CCSD(T)//ωB97X-D3(BJ) predicts that gaseous AlHBr (name: bromohydridoaluminium) (remark: not checked against measurements) has a vertical ionization energy of 8.14 eV, a vertical electron affinity of 1.30 eV, an adiabatic electron affinity of 1.74 eV and an anion vertical detachment energy of 2.14 eV.
B2GP-PLYP-D3(BJ)//ωB97X-D3(BJ) gives gaseous In(C5Me5) (name: (pentamethylcyclopentadienyl)indium) (remark: not checked against measurements) a vertical ionization energy of 7.40 eV and an adiabatic ionization energy of 6.87 eV.
ωB97M-V//ωB97X-D3(BJ) gives gaseous SnMe3(dmp) (name: (3-dimethylaminopropyl)trimethyltin) (remark: not checked against measurements) a vertical ionization energy of 8.29 eV and an adiabatic ionization energy (the cation is rearranged) of 7.12 eV.
ωB97M-V//ωB97X-D3(BJ) predicts that gaseous AsF2Cl (name: chlorodifluoroarsine) has a vertical ionization energy of 11.81 eV.
B2GP-PLYP-D3(BJ)//ωB97X-D3(BJ) gives gaseous MoMe(CO) (name: carbonyl(methyl)molybdenum) (remark: not checked against measurements) a vertical ionization energy of 7.64 eV, an adiabatic ionization energy of 6.80 eV and a vertical electron affinity of 0.57 eV.
CCSD(T)//ωB97X-D3(BJ) predicts that gaseous SnMe2(NH2)2 (name: diamidodimethyltin) (remark: not checked against measurements) has a vertical ionization energy of 8.75 eV and an adiabatic ionization energy of 8.16 eV.
B2GP-PLYP-D3(BJ)//ωB97X-D3(BJ) gives gaseous RuS2 (name: ruthenium disulfide) (remark: not checked against measurements; the double hybrid and the other functionals disagree; a ground state's spin is unsure; spin-contaminated; an electronic state is unsure) a vertical ionization energy of 9.42 eV.
B2GP-PLYP-D3(BJ)//ωB97X-D3(BJ) predicts that gaseous HfF4(NHMe2) (name: (dimethylamine)tetrafluorohafnium) (remark: not checked against measurements) has a vertical ionization energy of 11.38 eV and an adiabatic ionization energy (the cation is in loosely held pieces) of 9.05 eV.
PBE0-D3(BJ)//ωB97X-D3(BJ) predicts that gaseous CFClI (name: chlorofluoroiodomethyl radical) (remark: not checked against measurements) has a vertical ionization energy of 8.68 eV, a vertical electron affinity of 0.82 eV, an adiabatic electron affinity of 2.14 eV and an anion vertical detachment energy of 3.22 eV.
r2SCAN-D4//ωB97X-D3(BJ) predicts that gaseous HfI(NMe2) (name: (dimethylamido)iodohafnium) (remark: not checked against measurements) has a vertical ionization energy of 6.62 eV, an adiabatic ionization energy of 6.28 eV and an adiabatic electron affinity of 0.76 eV.
r2SCAN-D4//ωB97X-D3(BJ) gives gaseous Cu(CO)3 (name: tricarbonylcopper) (remark: not checked against measurements) a vertical ionization energy of 6.68 eV, an adiabatic ionization energy of 6.74 eV, a vertical electron affinity of 1.01 eV, an adiabatic electron affinity of 1.23 eV and an anion vertical detachment energy of 1.21 eV.
CCSD(T)//ωB97X-D3(BJ) predicts that gaseous In(NH2)3 (name: triamidoindium) (remark: not checked against measurements) has a vertical ionization energy of 9.12 eV, an adiabatic ionization energy of 8.46 eV, an adiabatic electron affinity of 0.50 eV and an anion vertical detachment energy of 1.30 eV.
B2GP-PLYP-D3(BJ)//ωB97X-D3(BJ) predicts that gaseous AsH2(NMe2) (name: (dimethylamino)arsine) (remark: not checked against measurements) has a vertical ionization energy of 8.56 eV and an adiabatic ionization energy of 7.73 eV.
CCSD(T)//ωB97X-D3(BJ) predicts that gaseous PtBr2(CO) (name: dibromo(carbonyl)platinum) (remark: not checked against measurements) has a vertical ionization energy of 9.48 eV, an adiabatic ionization energy of 9.42 eV, a vertical electron affinity of 2.58 eV, an adiabatic electron affinity of 3.22 eV and an anion vertical detachment energy of 3.60 eV.
r2SCAN-D4//ωB97X-D3(BJ) predicts that gaseous Mo(allyl)(CO) (name: (allyl)(carbonyl)molybdenum) (remark: not checked against measurements; a ground state's spin is unsure) has a vertical ionization energy of 6.75 eV, an adiabatic ionization energy of 6.66 eV, a vertical electron affinity of 0.94 eV, an adiabatic electron affinity of 1.00 eV and an anion vertical detachment energy of 0.99 eV.
CCSD(T)//ωB97X-D3(BJ) gives gaseous SbH2(OiPr) (name: dihydrido(isopropoxo)antimony) (remark: not checked against measurements) a vertical ionization energy of 9.86 eV, an adiabatic electron affinity of 0.09 eV and an anion vertical detachment energy of 1.49 eV.